Compound  Symmetry  System  Functional  Result
Ti-Au compound TiAu2  I4/mmm, #139  -  PBEsol+DMFT  highest long-lived on-site d-electron moment in the paramagnetic (PM) phase 0.423 Bohr magnetons; largest instantaneous d-shell magnetic moment 1.686 Bohr magnetons
AgSnZnMnSe4  C2  -  PBEsol+DMFT  highest long-lived on-site d-electron moment in the paramagnetic (PM) phase 4.294 Bohr magnetons; largest instantaneous d-shell magnetic moment 4.356 Bohr magnetons
La-Ru-Co compound La2RuCo3  P6_3/mmc, #194  -  PBEsol+DMFT  highest long-lived on-site d-electron moment in the paramagnetic (PM) phase 0.327 Bohr magnetons; largest instantaneous d-shell magnetic moment 1.525 Bohr magnetons; effective mass enhancement 1.538
zirconium vanadium telluride Zr3VTe8  R-3m, #166  free-standing 2D crystal, number of layers: 1  PBEsol+DMFT  highest long-lived on-site d-electron moment in the paramagnetic (PM) phase 2.041 Bohr magnetons; largest instantaneous d-shell magnetic moment 2.546 Bohr magnetons